GGA-PBE predicts that WC-type NbN (P-6m2) (on the lattice of WN) has an average distance from each atom to its closest neighbor of 2.205 Å and an average Nb-site bond length (6 nearest neighbors) of 2.205 Å.
GGA-PBEsol predicts that orthorhombic NbIr (Pmma, orthorhombic) (in the unit cell of WIr) has an average distance from each atom to its closest neighbor of 2.687 Å and an average Nb-site bond length (12 nearest neighbors) of 2.757 Å.
GGA-PBEsol predicts that a two-dimensional crystal of NiO has an average distance from each atom to its closest neighbor of 1.886 Å, an out-of-plane distance between the outermost atoms of 0.000 Å, a lattice parameter along the a axis of 2.668 Å and an average Ni-site bond length (4 nearest neighbors) of 1.886 Å.
GGA-PBE predicts that rhombohedral ordered PbTe0.5S0.5 (R-3m, rhombohedral) (+3% (0001) biaxial strain, out-of-plane dimension fixed) has an average distance from each atom to its closest neighbor of 3.154 Å, a smallest first-neighbour distance of sulfur of 3.102 Å and a maximum first-shell S–neighbour separation r_max of 3.102 Å.
r²SCAN gives monoclinic LaLuSi2O7 (C2, monoclinic) (shear strain of +6.75% between the [100] and [010] directions) an average distance from each atom to its closest neighbor of 1.742 Å, a smallest first-neighbour distance of oxygen of 1.617 Å and a maximum first-shell O–neighbour separation r_max of 1.670 Å.
GGA-PBE gives Hf4CdAlC2 (P-6m2) (on the lattice of Ti4CdAlC2) an average distance from each atom to its closest neighbor of 2.357 Å and an average Hf-site bond length (3 nearest neighbors) of 2.182 Å.
GGA-PBEsol gives hexagonal Ti3Ni3GeSi2 (P-62m, hexagonal) (in the unit cell of Ti3Pt3GeSi2) an average distance from each atom to its closest neighbor of 2.509 Å and an average Ni-site bond length (12 nearest neighbors) of 2.777 Å.
GGA-PBEsol predicts that triclinic CuHfF6 (P-1, triclinic) (shear strain of +4.5% between the [100] and [010] directions) has an average distance from each atom to its closest neighbor of 1.970 Å, a smallest first-neighbour distance of fluorine of 1.934 Å and a maximum first-shell F–neighbour separation r_max of 2.079 Å.
PBE+D3(BJ) gives rhombohedral BiSb3Se3Te3 (R3m, rhombohedral) (+2.4% (001) biaxial strain, out-of-plane dimension fixed) an average distance from each atom to its closest neighbor of 2.980 Å, a smallest first-neighbour distance of antimony of 2.870 Å and a maximum first-shell Sb–neighbour separation r_max of 3.199 Å.
GGA-PBE gives orthorhombic PtNiGe2 (Pmc2_1, orthorhombic) (+3.6% (001) biaxial strain, out-of-plane dimension fixed) an average distance from each atom to its closest neighbor of 2.466 Å, a smallest first-neighbour distance of germanium of 2.454 Å and a maximum first-shell Ge–neighbour separation r_max of 3.084 Å.
GGA-PBEsol predicts that hexagonal ordered Ni2Si0.5Ge0.5 (P-6m2, hexagonal) (in the unit cell of Ir4SiGe) has an average distance from each atom to its closest neighbor of 2.488 Å and an avg. 1NN shell distance (Ni site) of 2.710 Å.
GGA-PBEsol predicts that Ge4Si (Imma) (-2.25% biaxial strain in the (010) plane, other dimensions held) has an average distance from each atom to its closest neighbor of 2.392 Å, a smallest first-neighbour distance of germanium of 2.393 Å and a maximum first-shell Ge–neighbour separation r_max of 2.423 Å.
GGA-PBE predicts that BaAl2TiO6 (P4/mmm) (on the lattice of BaAl2HfO6) has an average distance from each atom to its closest neighbor of 2.008 Å and an average Ti-site bond length (12 nearest neighbors) of 2.528 Å.
GGA-PBE gives SiGe5N8 (Pm) (+1.5% shear strain between [010] and [001]) an average distance from each atom to its closest neighbor of 1.826 Å, a smallest first-neighbour distance of silicon of 1.753 Å and a maximum first-shell Si–neighbour separation r_max of 1.802 Å.
GGA-PBE predicts that monoclinic Ti3V3C2N4 (C2/m, monoclinic) (+2.4% (001) biaxial strain, out-of-plane dimension fixed) has an average distance from each atom to its closest neighbor of 2.052 Å, a smallest first-neighbour distance of titanium of 2.055 Å and a maximum first-shell Ti–neighbour separation r_max of 2.226 Å.
GGA-PBE gives hexagonal Ti2Fe3Ga (P6_3/mmc, hexagonal) (in the unit cell of Zr2Fe3Ga) (remark: doubtful) an average distance from each atom to its closest neighbor of 2.600 Å and an average Ti-site bond length (16 nearest neighbors) of 2.968 Å.
GGA-PBE predicts that orthorhombic Mn2NiHgAl4 (Pmmm, orthorhombic) (in the unit cell of Mn2NiZnAl4) has an average distance from each atom to its closest neighbor of 2.547 Å and an average Hg-site bond length (12 nearest neighbors) of 2.763 Å.
GGA-PBEsol gives rhombohedral NaBiS2 (R-3m, rhombohedral) (under uniaxial strain of +3% in the [11-20] direction, other dimensions fixed) an average distance from each atom to its closest neighbor of 2.845 Å, a smallest first-neighbour distance of sulfur of 2.825 Å and a maximum first-shell S–neighbour separation r_max of 2.968 Å.
GGA-PBE gives rhombohedral In4AlP2Sb3 (R3m, rhombohedral) (in the unit cell of In4AlAs2Sb3) an average distance from each atom to its closest neighbor of 2.687 Å and an average P-site bond length (4 nearest neighbors) of 2.689 Å.
GGA-PBEsol predicts that a two-dimensional crystal of Zr3Se4S2 has an average distance from each atom to its closest neighbor of 2.600 Å, an out-of-plane distance between the outermost atoms of 3.202 Å, a lattice parameter along the a axis of 6.406 Å, a b of 11.09 Å and an average Zr-site bond length (6 nearest neighbors) of 2.631 Å.
r²SCAN gives monoclinic ordered W0.375Mo0.625 (C2, monoclinic) (+2.4% (001) biaxial strain, out-of-plane dimension fixed) an average distance from each atom to its closest neighbor of 2.751 Å, a smallest first-neighbour distance of tungsten of 2.751 Å and a maximum first-shell W–neighbour separation r_max of 2.804 Å.
GGA-PBE predicts that tetragonal CaPbRu2O6 (I-42m, tetragonal) (in the unit cell of SrPbRu2O6) has an average distance from each atom to its closest neighbor of 2.121 Å and an average Ca-site bond length (12 nearest neighbors) of 2.818 Å.
GGA-PBE gives tetragonal MnFeCo2Ni4 (P-4m2, tetragonal) (in the unit cell of MnFeNi4Pt2) an average distance from each atom to its closest neighbor of 2.589 Å and an average Co-site bond length (12 nearest neighbors) of 2.616 Å.
GGA-PBE gives K4ZnP2 (R-3m) (+1% biaxial strain in the (0001) plane, other dimensions held) an average distance from each atom to its closest neighbor of 2.855 Å, a smallest first-neighbour distance of zinc of 2.226 Å and a maximum first-shell Zn–neighbour separation r_max of 2.226 Å.
GGA-PBE predicts that CuPt-ordered GaAs0.5Sb0.5 (under uniaxial strain of -3% in the [1-100] direction, other dimensions fixed) has an average distance from each atom to its closest neighbor of 2.515 Å, a smallest first-neighbour distance of gallium of 2.475 Å and a maximum first-shell Ga–neighbour separation r_max of 2.675 Å.
GGA-PBE predicts that Cu2O (Pn-3m) (+1.5% shear strain between [001] and [110]) has an average distance from each atom to its closest neighbor of 1.865 Å, a smallest first-neighbour distance of oxygen of 1.865 Å and a maximum first-shell O–neighbour separation r_max of 1.867 Å.
LDA predicts that a two-dimensional crystal of ZrS2 (uniaxially strained by +1.5% along a shortest lattice vector, transverse dimensions unchanged) has an average distance from each atom to its closest neighbor of 2.527 Å, an out-of-plane distance between the outermost atoms of 2.854 Å, a smallest first-neighbour distance of zirconium of 2.527 Å and a maximum first-shell Zr–neighbour separation r_max of 2.537 Å.
GGA-PBE predicts that rock-salt ScN (Fm-3m) (+2.25% shear strain between [001] and [110]) has an average distance from each atom to its closest neighbor of 2.259 Å, a smallest first-neighbour distance of nitrogen of 2.259 Å and a maximum first-shell N–neighbour separation r_max of 2.259 Å.
GGA-PBE gives monoclinic Na4ZrCO6 (C2, monoclinic) (+3% (010) biaxial strain, out-of-plane dimension fixed) an average distance from each atom to its closest neighbor of 1.850 Å, a smallest first-neighbour distance of sodium of 2.268 Å and a maximum first-shell Na–neighbour separation r_max of 2.529 Å.
GGA-PBE gives tetragonal FePtPd3Ni3 (P-4m2, tetragonal) (shear strain of +0.75% between the [001] and [100] directions) an average distance from each atom to its closest neighbor of 2.649 Å, a smallest first-neighbour distance of palladium of 2.649 Å and a maximum first-shell Pd–neighbour separation r_max of 2.698 Å.
GGA-PBE gives orthorhombic ordered Zr0.5Ti0.5O2 (Cmmm, orthorhombic) (+1.6% (100) biaxial strain, out-of-plane dimension fixed) an average distance from each atom to its closest neighbor of 2.023 Å, a smallest first-neighbour distance of titanium of 1.987 Å and a maximum first-shell Ti–neighbour separation r_max of 2.040 Å.
GGA-PBEsol gives a two-dimensional crystal of AlN (+1.6% uniaxial strain along the shortest lattice vector) an average distance from each atom to its closest neighbor of 1.803 Å, an out-of-plane distance between the outermost atoms of 0.000 Å, a smallest first-neighbour distance of nitrogen of 1.803 Å, a maximum first-shell N–neighbour separation r_max of 1.809 Å and a transverse in-plane strain ε_trans of -0.774 %.